First-principles data

Calculations on tetragonal Pd3La4Te8 [P-4m2] with r²SCAN+rVV10 yield a mean Bader basin volume (La) of 22.1 Å³, a mean Bader basin volume (Pd) of 19.8 Å³ and a mean Bader basin volume (Te) of 32.3 Å³.

Calculations on C17H16N4 [Pc] with HSE06 yield a theoretical band gap of 1.80 eV.

With r²SCAN+rVV10, we obtain for rhombohedral TaZr3Se8 [R-3m] an electrons per atom (filled shells, Zr 4d) of 2.7, an electrons per atom (filled shells, Ta 5d) of 3.6, an electrons per atom (filled shells, Se 4p) of 4.5 and a band centre from the Fermi level (filled shells, Se 4p) of -3.30 eV.

Calculations on tetragonal NaRb2OBr [P4/mmm] with r²SCAN+rVV10 yield a volume of 27.6 Å³/atom.

With HSE06, we obtain for orthorhombic BeRbP [Pnma] a theoretical least direct gap of 2.84 eV and a theoretical band gap with spin-orbit coupling of 2.77 eV.

With r²SCAN+U, we obtain for triclinic CoBa2F6 [P-1] a mean Bader basin volume (Ba) of 22.9 Å³, a mean Bader basin volume (Co) of 9.0 Å³ and a mean Bader basin volume (F) of 13.5 Å³.

Calculations on tetragonal VAcO4 [I41/amd] with r²SCAN yield a hole mass (in the ab plane) of 1.8 m_e and a hole mass (along c) of 2.6 m_e.

With r²SCAN, we obtain for alpha-metallic uranium a mean Bader charge (U) of 0.00 e.

Calculations on monoclinic UOIBr2 [C2/m] with HSE06 yield a theoretical band gap of 1.57 eV.

Calculations on monoclinic C2S2Cl4 [P21/c] with r²SCAN+rVV10 yield a gap slope with pressure of -53.5 meV/GPa, a theoretical gap slope with log volume of 0.60 eV, a theoretical least direct gap slope with log volume of 0.84 eV and a hydrostatic bulk modulus of 11.2 GPa.

With r²SCAN, we obtain for monoclinic Al7Ga4Ca3 [C2/m] a wavelength (dip in reflectance) of 660 nm and a reflectance (dip in reflectance) of 61 %.

Calculations on monoclinic ZrPdTe3 [P21/m] with r²SCAN+rVV10 yield a mean interband ε2 from 800 to 2500 nm of 22.